* ZnPtO2 (P42/m, no. 84): r2SCAN meta-GGA formation energy from the elements -0.95 eV atom⁻¹
* Sc2Ir5SiB2 (P4/mbm): r2SCAN meta-GGA bulk modulus B 265 GPa
* CoPdZrO6 (P312, no. 149): r2SCAN meta-GGA crystal density 6.10 g/cm^3, ΔE vs. competing phases 86 meV/atom, cohesive energy 5.19 eV atom⁻¹
* AuGaSiO5 (Pmma): r2SCAN+rVV10 formation energy from the elements -1.80 eV atom⁻¹
* Ag2MgZrO4 (P2/m, no. 10): r2SCAN meta-GGA atomic volume 13.7 Å³/atom
* Co4IrGa8 (P4/mmm, no. 123), (101) facet: r2SCAN meta-GGA specific surface energy 1.33 J/m^2
* MgNb2O4 (Pnnm): r2SCAN meta-GGA crystal density 5.83 g/cm^3, ΔE vs. competing phases -10 meV/atom, cohesive energy 6.46 eV atom⁻¹
* ScTi2N (Cmmm, no. 65), (100) facet: r2SCAN meta-GGA work function φ 3.74 eV